First-principles data

a-InGaZnO4 model prepared by cooling at 270 K/ps, Ga atom (bonded to 4 O; 3.20 Å from the defect) at interstitial H (charge -1; as H on metal; nearest metals Zn at 1.7 Å, In at 1.9 Å, Zn at 2.6 Å, Ga at 2.8 Å and Ga at 3.0 Å) / LAK on r²SCAN geometries (remark: such values missed their lab check; a learned potential made the glass; usually not the lowest form at this charge) / NQCC C_Q for Ga-71: 7.0 MHz